Calculated properties

trigonal Te [P3₁21, #152], substitutional bromine dopant, chemical potentials referenced to the elemental phases | r²SCAN+rVV10 with HSE06 band edges (remark: an unsure finite-size correction; not checked against measurements) | defect formation energy at mid-gap: 0.05 eV | q minimizing the formation energy E_f(q) at EF = Eg/2 above the VBM: 1 e
clean (110) surface of RuAl, Cl atom (in Cl2Si; bonded to Si; one of 2 alike) of reacted SiHCl3 (split into Cl2Si (on Ru), H (on Ru) and Cl (on Al and Ru)), 1.00 nm⁻² coverage | r²SCAN ΔSCF on r²SCAN+rVV10 geometries (remark: not checked against measurements; other products may be lower) | chemical shift of the chlorine 2p3/2 binding energy relative to chlorine bonded to silicon in SiHCl₃ vapour, corrected by adding the work function of the adsorbate-free surface: -3.29 eV | Cl 2p3/2 XPS shift due to initial-state effects, relative to Si-bound Cl in SiHCl₃ vapor, after adding the work function of the surface without adsorbate: -0.72 eV | core-hole screening part of the Cl 2p3/2 CLS relative to Cl bonded to Si in an isolated SiHCl₃ molecule, with the pre-adsorption surface work function added to the binding energy: -2.57 eV
gas-phase reaction Si(CH3)3(OH) → Si(CH2)(CH3)2(OH) + H | ωB97M(2)//PBE0-D3(BJ) (remark: not checked against measurements) | ΔHr(T = 298 K): 426.1 kJ/mol
amorphous InGaZnO4 (cooled at 270 K/ps), O atom (bonded to 3 In and 1 Ga; 3.34 Å from the defect) at interstitial H (charge +1; as a hydroxyl; nearest metals Ga at 2.5 Å, Ga at 2.6 Å, Ga at 2.7 Å, In at 2.8 Å and Zn at 2.8 Å) | r2SCAN (remark: not checked against measurements; a learned potential made the glass; without the cell's charged background, about 0.2 eV higher per unit of positive charge; with the core hole its sign may differ) | initial-state contribution to the O 1s binding energy shift from the average over O atoms in the defect-free film: 0.36 eV | defect-induced initial-state shift in the O 1s binding energy of the same atom: 0.12 eV